Calculated properties

compound	case	functional	remark	result
amorphous SiO2 film surface with an areal OH density of 4.1/nm²	reaction O-H* + Ru(tmm)(CO)3 → O-Ru(CO)3(tmm·H)* (Ru(tmm)(CO)3 = tricarbonyl(trimethylenemethane)ruthenium) at a full inhibitor layer of benzoic acid (bound by PhCOOH + OH* → C7H5O2* + H2O; 3.4 per nm²), 1.45 nm² slab cell, gas phase at 10 Pa	transition-state theory on optB88-vdW//r²SCAN+rVV10	not checked against measurements; from a constrained structure, not a true saddle; one patch of a glass that a learned potential made; other bonds change too; the slab has a lower form; with estimated vibrations	log10 of the first-order rate constant for reaction of the adsorbed species, in s⁻¹, at 250 °C -16.9
bare Co(0001)	H2 adsorbed on a full inhibitor layer of acetylacetone (enol) (bound by Hacac → C5H7O2* + ½ H2; 2.7 per nm²), 1.47 nm² cell	r²SCAN+rVV10	-	μ_cell(after adsorption) − μ_cell(before adsorption), positive for the positive end outward -0.01 e Å; work function change upon adsorption 0.01 eV; zero-point energy (ZPE) contribution to the adsorption energy 0.06 eV; harmonic ΔS of adsorption at 250 °C and 1 bar -80 J/(mol K)
amorphous Ta2O5 film surface with an areal OH density of 4.7/nm²	reaction O-H* + Ru(EtCp)(dmpd) → O-Ru(EtCp)* + Hdmpd (Ru(EtCp)(dmpd) = (2,4-dimethylpentadienyl)(ethylcyclopentadienyl)ruthenium), 1.27 nm² slab cell, gas phase at 10 Pa	transition-state theory on rev-vdW-DF2//r²SCAN+rVV10	this method missed its lab check on sticking probabilities; a lower path may exist; one patch of a glass that a learned potential made; the product can fall back, so it assumes a further step that takes 1 s; the saddle may be that of another motion; the slab has a lower form	log10(net TOF / s⁻¹) at 250 °C, without competing reactions -5.2; log10(net TOF / s⁻¹) at 350 °C, without competing reactions -3.5; log10(net TOF / s⁻¹) at 450 °C, without competing reactions -2.3
TiN(111) with a full monolayer of O at the next-layer N lattice sites and 1/3 ML H bonded to O	reaction Ru(C6H6)(chd) → C12H13Ru* + H* (by C-H scission; Ru(C6H6)(chd) = (benzene)(1,3-cyclohexadiene)ruthenium), slab cell with a surface area of 0.93 nm²	optB88-vdW//r²SCAN+rVV10	r2SCAN+rVV10 missed its lab check on barriers; a higher saddle may lie on the way; a structure isn't fully relaxed; other bonds change too	activation barrier relative to the adsorbed state 2.88 eV; transition-state energy relative to the separated reactants 1.83 eV